bare amorphous HfO2, surface Hf atom (bonded to 5 O, and to F of the adsorbate; 1.7 Å below the adsorbate-free surface's top heavy atom) beside reacted HF (split into F (on Hf) and H (on O)), coverage 0.84 per nm² | HSE06 ΔSCF on r2SCAN+rVV10 geometries (remark: its lab check passed, but had no case like this; one small patch, and a learned potential made the glass; its calibration, in a metal, may not carry over; other products may be lower; less sure for a transition metal in a compound) | binding energy Eb of the hafnium 4f7/2 level with respect to the vacuum level of the surface without adsorbates (calibrated to one measured line): 22.11 eV